Computed values

dissociative electron attachment to gas-phase CuBr2 yielding Br⁻ and CuBr / PBE0-D3(BJ)//ωB97X-D3(BJ) (remark: not checked against measurements; the double hybrid and the other functionals disagree) / thermochemical threshold energy at 0 K: -0.94 eV
the gas-phase dissociative ionization e⁻ + InMe(OH) → In(OH)⁺ + CH3 + 2 e⁻ / CCSD(T)//ωB97X-D3(BJ) (remark: not checked against measurements) / thermochemical threshold energy at 0 K: 9.75 eV
gas-phase dissociative electron attachment e⁻ + Co(acac) → Co + acac⁻, acac: acetylacetonato / r2SCAN-D4//ωB97X-D3(BJ) (remark: not checked against measurements) / thermochemical threshold energy at 0 K: 1.15 eV
gas-phase electron-impact dissociative ionization AlH2I + e⁻ → H⁺ + AlHI + 2e⁻ / r2SCAN-D4//ωB97X-D3(BJ) (remark: not checked against measurements) / thermochemical threshold energy at 0 K: 16.91 eV